r2SCAN+rVV10 predicts that rhombohedral Sb₂Te₃ has a lattice constant a of 4.290 Å and a lattice constant c of 30.99 Å. Measurements on it find a = 4.25, c = 30.48 Å (hexagonal).
PBEsol gives Cr substituting for Cd in CdAs2 (I4122) (1 in 16) a substitution energy of 1.5 eV.
r2SCAN+SOC predicts that BaSrRhGe(112̄0) (R3m) (6.5 Å film) has a density of states within about 0.2 eV of the Fermi level of 0.771 states/eV per atom.
PET-MAD-S 1.6 (machine-learned potential) gives CdBe₂HgTe₄ (I4̄2m) a shear modulus (Hill average) of 23.82 GPa, a Young's modulus (Hill average) of 61.27 GPa, an elastic constant C11 of 66.94 GPa, an elastic constant C12 of 36.12 GPa, an elastic constant C13 of 37.68 GPa and an elastic constant C33 of 73.75 GPa.
r²SCAN predicts that the V_S× defect in Cs₂CoS₂F (P3̄m1) (24-atom cell) (remark: doubtful) has a net spin moment of the cell of 2 μB and a largest spin moment on one atom of 0.770 μB.
HSE06 predicts that a vanadium dopant on a Zn site in Cd₂HgZnTe₄ (Amm2) (1 in 4) has a calculated widest gap near the Fermi level of 0.845 eV, a calculated gap between filled and empty levels of 0.845 eV, a net spin moment of the cell of 3 μB and a largest spin moment on one atom of 2.718 μB.
PBEsol gives MgScPd4Ga2 (R-3m) (remark: without LO-TO splitting) a highest zone-center phonon frequency of 288 cm-1.
r²SCAN gives Zn substituting for Al (site 3 of 4) in GaAl4P2As3 (Cm) (1 in 12) a substitution energy of 1.5 eV.
r²SCAN gives the V_Pd× defect (next to 6 Au, 2 In and 4 Pd) in Pd₆Au₅In (Immm) (36-atom cell, from the pure elements) a formation energy of 0.9 eV.
r²SCAN gives the Si_As defect (site 2 of 3) in Ga₇P₃As₃Sb (Imm2) (1 in 6) a lattice constant a of 3.972 Å, a lattice constant b of 3.957 Å, a lattice constant c of 39.86 Å, a mean distance from the doped site to its 4 nearest neighbours of 2.386 Å and a change in volume per atom of -0.243 %.
PBEsol predicts that the (100) surface of MnFe3Co (Imm2) (3.6 Å film) (remark: doubtful) has a net magnetic moment of 2.2 μB/atom.
MACE-MPA-0 (machine-learned potential) predicts that the (010) surface of CdZnSSe (Pm) (6.0 Å film) has a surface energy of 0.3 J/m2.
WC gives MoWNi₄Si₆ (Pm) (remark: doubtful: it includes the strain energy of another functional's geometry) a formation energy of -0.5 eV/atom.
r²SCAN predicts that the Zn_Tl defect in NaTl₂AlF₆ (Fm3̄m) (1 in 8) has a substitution energy of 2.3 eV.
r²SCAN predicts that the (10-11) surface of ThCd2 (P6/mmm) (8.0 Å film) has a surface energy of 1.0 J/m2.
HSE06 predicts that Nb₃V₃CoRh (R3) has a density of states within about 0.4 eV of the Fermi level of 0.595 states/eV per atom, a shear modulus (Hill average) of 100.6 GPa, a Young's modulus (Hill average) of 262.7 GPa, a highest zone-centre vibration of the computed cell of 349.4 cm⁻¹, an energy of mixing from Nb6CoRh and V6CoRh in the Pm-3 structure of 49.35 meV/atom and a Poisson's ratio (Hill average) of 0.306.
PBEsol gives the (101) surface of Sc2Cu2Bi (P4/mbm) (6.7 Å film) a work function of 3.3 eV.
HSE06 predicts that CuGa₂PSeS (C222₁) has a calculated band gap of 1.5 eV.
WC+SOC predicts that rocksalt InP (Fm3̄m) has a calculated band gap of 0.0 eV. Experimentally, InP (phase not stated) has a band gap of 1.35 eV (direct, approximate).
HSE06 gives a thin film exposing the (101̄0) face of Zr₃C₂N (about 8 Å thick ({211} on the underlying cubic axes), with B for the outermost C) a calculated band gap of 0.0 eV.
Stillinger-Weber (force field) predicts that Cd₂HgSe₂Te (Cm) (remark: without LO-TO splitting) has a highest zone-center phonon frequency of 243 cm-1.
OFR2 predicts that CuSnZnMnSe₄ (C2) has a net magnetic moment of 0.5 μB/atom.
PBEsol predicts that a neutral Li-on-Nb antisite in ferroelectric LiNbO3 (R3c) (40-atom cell, from the pure elements) has a formation energy of 12.5 eV.
PET-MAD-S 1.6 (machine-learned potential) predicts that Cd₃HgGe₂Te₈ (C2) has a volume of 35 Å³/atom.